Calculated properties

DFT (r2SCAN) run on Co3 Ga2 Pr1 [P6/mmm, #191] finished: bulk modulus = 118 GPa
r2SCAN+rVV10 run on S1 Se2 [P21, #4] finished: bulk modulus = 17 GPa
DFT (r2SCAN) run on NbRuRhGe [I-4m2] finished: bulk modulus = 243 GPa
r2SCAN+rVV10 run on C2H8NO3P [P212121, #19] finished: bulk modulus = 22 GPa
DFT (r2SCAN) run on Al2 Ga1 Mn1 [I4/mmm, #139] finished: bulk modulus = 86 GPa
DFT (r2SCAN) run on Sr2CaGa4 [Immm] finished: bulk modulus = 37 GPa
r2SCAN+rVV10 run on Al1 As2 K3 [P-1, #2] finished: bulk modulus = 20 GPa
DFT (r2SCAN) run on Mg1 Nb1 O6 Ta1 [P-31c, #163] finished: bulk modulus = 137 GPa
DFT (r2SCAN) run on TiSiAs [P4/nmm] finished: bulk modulus = 134 GPa
r2SCAN+rVV10 run on RePCl9 [P-1] finished: bulk modulus = 15 GPa
DFT (r2SCAN) run on MgAg2Cd [Fm-3m] finished: bulk modulus = 81 GPa
DFT (r2SCAN) run on ordered Sr0.25Ca0.75Pt [P4/mmm, #123] finished: bulk modulus = 74 GPa